Calculated properties

According to DD-PBE0 on HSE06 geometries, the carbon-hydrogen pair (C_Al–Hᵢ) in alpha-Al₂O₃ (charge -1, spin 1/2, about C1 symmetry, nucleus: Al with 6 O at 1.77 to 2.04 Å, 2.79 Å from the atom with the most spin) (remark: this charge is never the stable one) has an e²qQ/h of ²⁷Al of -5.82 MHz and an atomic spin population (Voronoi partitioning) of 0.009 electrons.